DFT results

At the r²SCAN on HSE06 geometries level, the Sn–vacancy pair in diamond cubic Si (charge -1, spin 1/2, about C2h symmetry, nucleus: Si with 4 Si at 2.35 to 2.36 Å, 3.89 Å from the atom with the most spin, mean of 4 alike) (remark: sensitive to the k-mesh; the isotropic part lacks core polarization) shows an isotropic ²⁹Si hyperfine coupling a of -10.6 MHz and an axial ²⁹Si hyperfine coupling b (A∥ = a + 2b) of -2.37 MHz. According to DD-PBE0 on HSE06 geometries, a Ti-for-Si substitution neighboring a Si vacancy defect in 4H-CSi (space group P63mc) (4H polytype, charge -2, spin 1, on the hexagonal site of Si and the quasi-cubic site of Si, about Cs symmetry, nucleus: Si with 4 C at 1.83 to 1.91 Å, 1.83 Å from the atom with the most spin, mean of 2 alike, the 3rd highest in isotropic coupling's size of 3 such) (remark: the isotropic part lacks core polarization) has an isotropic ²⁹Si hyperfine coupling a of 10.1 MHz and an axial ²⁹Si hyperfine coupling b (A∥ = a + 2b) of -0.48 MHz.